Calculated properties

Formula; Space group; System; Functional; Result
Fe5Ni3; #5; -3% strain applied along the [010] axis; PBEsol; "DOS within ~0.2 eV of E_F 0.894 states/eV per atom; spin polarization near the Fermi level -32.88 %; maximum atom-resolved spin moment 2.530 μB; strain energy E_s 5.058 meV atom⁻¹; axial stress under uniaxial loading (tensile positive) -4.724 GPa"
PdNi3Ge4; #6; -2.4% equibiaxial strain in (010); PBEsol; "DOS within ~0.2 eV of E_F 0.288 states/eV per atom; strain energy E_s 7.731 meV atom⁻¹; half-trace of the in-plane stress tensor (compression negative) -3.497 GPa"
Cd2SeTe; P4/mmm; -; rSCAN; "DOS within ~0.2 eV of E_F 0.278 states/eV per atom; mean carrier speed at the Fermi energy 4.180 10⁵ m/s"
GeGaSbS4; #119; -; PBEsol; DOS within ~0.2 eV of E_F 0.134 states/eV per atom
Au4InSn; C2; -0.8% biaxial strain in the (001) plane; PBE; DOS within ~0.2 eV of E_F 0.300 states/eV per atom
Zr3Pt; #194; -; PBE; DOS within ~0.2 eV of E_F 1.069 states/eV per atom
hcp Pt; #194; -; AM05; "DOS within ~0.2 eV of E_F 1.847 states/eV per atom; mean carrier speed at the Fermi energy 3.816 10⁵ m/s; E − E_fcc 64.41 meV atom⁻¹"
Re2S3Se; R3m; on the lattice of W2S3Se; LDA; "DOS within ~0.2 eV of E_F 0.860 states/eV per atom; spin polarization near the Fermi level 5.20 %; maximum atom-resolved spin moment 0.159 μB"
Ag5AsBr2; #166; under 1 GPa pressure; r²SCAN; DOS within ~0.2 eV of E_F 0.175 states/eV per atom
SbAs7; Pm; +1.5% biaxial strain in the (100) plane, other dimensions held; LDA; DOS within ~0.2 eV of E_F 0.103 states/eV per atom
Ca2FeVO6; #123; -; PBE; "DOS within ~0.2 eV of E_F 0.266 states/eV per atom; spin polarization near the Fermi level -47.20 %; maximum atom-resolved spin moment 2.315 μB"
GaAlNSb; #25; -; revPBE; "DOS within ~0.2 eV of E_F 0.313 states/eV per atom; mean carrier speed at the Fermi energy 7.515 10⁵ m/s"
CoNi3Si4; #6; +3% strain applied along the [010] axis; PBE; DOS within ~0.2 eV of E_F 0.295 states/eV per atom
In2SbF; P4/nmm; -; PBE+D3; DOS within ~0.2 eV of E_F 0.393 states/eV per atom
SrCaScReO6; F-43m; -; vdW-DF2; "DOS within ~0.2 eV of E_F 0.430 states/eV per atom; spin polarization near the Fermi level 25.76 %; maximum atom-resolved spin moment 0.489 μB"
InGa2PBi2; #119; +3% equibiaxial strain in (001); r²SCAN+rVV10; DOS within ~0.2 eV of E_F 0.091 states/eV per atom